DFT results

We ran r2SCAN meta-GGA on the complex formed by hafnium-site barium and oxygen-site fluorine in m-hafnium oxide (defect charge -1, O site with CN = 3, host d(O–Hf) = 2.04–2.14 Å) (remark: such values missed their lab check) and found that its initial-state chemical shift of the oxygen 1s binding energy for one atom 5.0 Å from the centre of the defect, referenced to the perfect lattice is -0.48 eV.